## RuCo2 [P-3m1, no. 164]
AM05 results
remark: doubtful: it includes the strain energy of another functional's geometry
formation energy from the elements: 0.21 eV/atom

## AgCuIn4 [I422, no. 97], Cu_In[0], 24-atom host supercell
DFT (LDA) results
average DOS within approximately ±0.4 eV of the Fermi level: 0.405 states/eV per atom

## ordered Mg0.5Zn0.5O [P3m1, no. 156]
DFT-PBEsol results
formation energy from the elements: -2.10 eV/atom

## Li2Pt(11-20) slab [P6/mmm, no. 191], film thickness 6.3 Å
DFT-PBEsol results
specific surface energy: 1.07 J/m2

## Co2Ni(0001) slab [P-3m1, no. 164], film thickness 18.0 Å
vdW-DF2 results
average DOS within approximately ±0.2 eV of the Fermi level: 1.070 states/eV per atom
spin polarization around the Fermi energy: -72.69 %
max. atomic spin moment m_s: 1.697 μ_B

## chalcopyrite AgInSe2(110) slab, film thickness 8.6 Å
DFT-r2SCAN results
specific surface energy: 0.35 J/m2

## laitakarite (Bi4Se3), V_Se[0] (6-fold site), Se-rich limit, 28-atom supercell
PBE+D3(BJ) results
remark: doubtful
ΔE_f: 2.22 eV

## WMoSi4 [P4/mmm], neutral Si-on-Mo antisite, 24-atom cell
DFT-PBEsol results
average DOS within approximately ±0.4 eV of the Fermi level: 0.275 states/eV per atom

## ordered NbAs0.25P0.75 [Cm, no. 8], Si_P (site 2 of 3), 1-in-9 doping, with +1% equibiaxial strain parallel to (001), a {101} plane of the underlying tetragonal lattice
DFT-r2SCAN results
remark: doubtful
average DOS within approximately ±0.4 eV of the Fermi level: 0.287 states/eV per atom

## Sc3RuC4(100) slab [Immm, no. 71], film thickness 8.2 Å
DFT-PBEsol results
specific surface energy: 2.31 J/m2

## Ba2SrHf3O9 [Cmmm, no. 65]
DFT (LDA) results
remark: doubtful: it includes the strain energy of another functional's geometry
formation energy from the elements: -3.70 eV/atom

## AlGe2TaO8 [I-4m2, no. 119]
DFT (LDA) results
max. Γ phonon freq. (computed cell): 1018 cm-1

## Ru2RhPt [P3m1, no. 156]
DFT-PBEsol results
unit cell dimension a: 2.704 Å
cell parameter along the c axis: 17.46 Å

## KLiTe [P4/nmm, no. 129], I_Te, biaxial ε_∥ = -1% on (001), doping level 1/8
MACE-MPA-0+D3(BJ) (machine-learned potential) results
ΔE_sub: -0.08 eV

## ordered AlAs0.5P0.5 [Pmc21, no. 26]
r2SCAN+D3(BJ) results
remark: doubtful: it includes the strain energy of another functional's geometry
AlAs–AlP mixing energy (P63mc endmembers as reference): 3.947 meV/atom

## ordered PbS0.8Te0.2 [I4/m, no. 87], V_Pb[0] (next to 4 S and 2 Te), 30-atom host supercell, chemical potentials taken from the elemental phases
PET-OMat-S (machine-learned potential) results
ΔE_f: 1.49 eV